Computed values

Within r2SCAN+rVV10, alpha-SnSe (Pnma) is found to have a hole mass (harmonic mean over directions) of 0.316 m_e. As measured, SnSe (Pnma) has a hole mass of 0.15 m_e (orthorhombic, density-of-states).
Co1 Mo1 Ru3 Ti3 (P4mm) (ε$_{biax}$ = +3% in the (100) plane, all other strains zero) was studied in DFT-LDA, where its density of states within about 0.2 eV of the Fermi level equals 0.727 states/eV per atom, its spin polarisation near the Fermi level equals -13.87 % and its largest spin moment on one atom equals 1.099 μB.
As1 Cu2 K1 O4 (I222) was studied in GGA-PBEsol, where its lowest optical phonon at the zone centre (negative if imaginary) equals 67.00 cm⁻¹.
Ge5 Pb2 Sn1 (Pmm2) (uniaxial strain ε = -0.75% along [001]) was studied in MS1, where its density of states within about 0.2 eV of the Fermi level equals 0.128 states/eV per atom.
Within r²SCAN, As4 Ni2 Pd2 Ti1 Zr2 (Pm) (+1.5% equibiaxial strain in (001)) is found to have a volume of 16.9 Å³/atom.
Ba2 Bi1 O9 Sc1 Sn2 (Cmmm) was studied in GGA-PBEsol, where its energy of formation equals -2.31 eV/atom.
Within r²SCAN, Ti4IrRh3As4 (P-43m) (on the lattice of Hf4IrRh3As4) is found to have a mean distance to the nearest neighbour of 2.618 Å and a mean distance from the Ti site to its 4 nearest neighbours of 2.620 Å.
Within BEEF-vdW, Co1 In2 Ni1 Sn2 (R3m) is found to have a density of states within about 0.2 eV of the Fermi level of 0.644 states/eV per atom.
Within r2SCAN+D3(BJ), S2 Se2 Te2 Ti3 (P3m1) is found to have an energy of formation of -1.04 eV/atom.
Within GGA-PBEsol, KIBr2 (P63/mmc) is found to have a volume of 48.1 Å³/atom.
Au3 Pd3 V2 (Fmmm) was studied in LDA+SOC, where its net moment equals 0.64 μB/atom.
Within HSE12, Ga1 Ge1 In2 La6 (F222) is found to have a calculated band gap of 0.00 eV.
Within HSE, Pb2 S1 Te1 (P4/mmm) is found to have a calculated smallest direct gap of 0.487 eV.
Mo1 N4 Ru1 Ti2 (P$\bar{6}$m2) was studied in WC (remark: doubtful: it includes the strain energy of another functional's geometry), where its energy of formation equals -0.82 eV/atom.
CsBrCl2 (P63/mmc) (+1% biaxial strain in the (0001) plane) was studied in HSE, where its calculated band gap equals 4.01 eV.
Within GGA-PBEsol, NbV5 (P-3m1) (remark: without LO-TO splitting) is found to have a top optical phonon of 273 cm-1.